DFT results

bare Ru(0001) slab, reaction HfCl4 → HfCl3* + Cl* at a full inhibitor layer of isopropanol (bound by iPrOH → C3H7O* + ½ H2; 3.8 per nm²), less one molecule per cell,, 1.57 nm² cell | r2SCAN+rVV10 (remark: not checked against measurements; the inhibitors move aside, over an unknown barrier) | reaction energy (from the separated reactants to the adsorbed products): -2.36 eV